Task: estimate the r2SCAN+rVV10 result for a surface Rh atom (bonded to 9 Rh, and to 2 C of the adsorbate; 0.2 Å above the adsorbate-free surface's top heavy atom) beside intact adsorbed RuCp2 on clean Rh(111) surface (adsorbate coverage of 1.01 per nm²) (remark: partly dissociated, with a bond stretched by over 18%; at best metastable, as a reacted form is lower).
Answer: shortest bond length Rh-Rh 2.67 Å, longest bond length Rh-Rh 2.81 Å, shortest bond length Rh-C (to the adsorbate) 2.15 Å and longest bond length Rh-C (to the adsorbate) 2.23 Å